{"compound": "Mg2Ag2AsP", "space_group": "P4/nmm", "system": "4 + 4 superlattice", "method": "DFT (PBEsol)", "volume [Å³ per atom]": 18.0}